Simulation summary

Compound, Symmetry, Functional, Mass per unit volume [g/cm3], Decomposition energy (negative if stable) [meV atom⁻¹]
PmP2O6Br, I4/mmm, r2SCAN+rVV10, 2.75, 218